At the PBEsol level, ordered In$_{0.75}$Ga$_{0.25}$P (P$\bar{4}$3m) (-3% [111] uniaxial strain) shows an a-axis lattice constant of 5.738 Å, a density of 4.735 g/cm3, a nearest-neighbor distance averaged over all atoms of 2.421 Å, a minimum distance from Ga to its nearest neighbors of 2.352 Å, a maximum first-shell bond length around gallium of 2.382 Å and a strain averaged over the two transverse directions of 0.717 %.